DFT results

O interstitial at the (11-21) twin boundary in WC-type TaN, most stable interstitial site, one solute atom per 0.66 nm²; r²SCAN (remark: not checked against measurements); segregation energy relative to an interstitial site in bulk TaN (negative = favourable): -1.24 eV